Computed values

Si(100)-(2×1), with one F on each dimer atom, recoil ejection of SiF from the surface, kick 50° from the outward normal at a random open azimuth to the group SiF as a whole, which has 3 Si-Si bonds to the surface and whose Si lies 1.51 Å below the highest atom, 1.18 nm² cell at 0 K by PBEsol on r2SCAN geometries (remark: the same calculation in r2SCAN missed its lab check on differences between elements' cohesive energies) -> E$_{removal}$ (neutral SiF to infinite separation, unrelaxed) 6.13 eV
a-HfO$_2$ with each replaced O exchanged for 2 F, 7.5 per nm², starting from the bare surface, recoil ejection of HfF from the surface, kick along the outward normal to the group HfF as a whole, which has 6 Hf-F bonds to the surface and whose Hf lies 1.82 Å below the highest atom, 1.19 nm² cell at 0 K by r2SCAN (remark: not checked against measurements; a learned potential made the glass) -> E$_{removal}$ (neutral HfF to infinite separation, unrelaxed) 22.72 eV